DFT results

## unpassivated silicon (100) in the p(2×2) tilted-dimer structure, surface Si atom (bonded to 3 Si, and to Ge of the adsorbate; 0.3 Å below the adsorbate-free surface's top heavy atom) beside reacted GeH4 (split into GeH3 (on Si) and H (on Si)), areal coverage of 0.85 per square nanometer
r²SCAN on r²SCAN+rVV10 geometries results
remark: other products may be lower
atoms-in-molecules (AIM) charge on Si in the ground state: 0.13 e
atoms-in-molecules (AIM) charge on Si with the core vacancy present and its charge counted: -1.24 e

## α-cristobalite SiO2(101) with 4.9 Si-H per nm², surface Si atom (bonded to 3 O, and to O of the adsorbate; 0.5 Å below the adsorbate-free surface's top heavy atom) beside reacted atomic O (turned into OH (with H from the slab, on Si)), coverage 0.61 per nm²
r²SCAN on r²SCAN+rVV10 geometries results
remark: other products may be lower
atoms-in-molecules (AIM) charge on Si in the ground state: 3.23 e
atoms-in-molecules (AIM) charge on Si with the core vacancy present and its charge counted: 3.50 e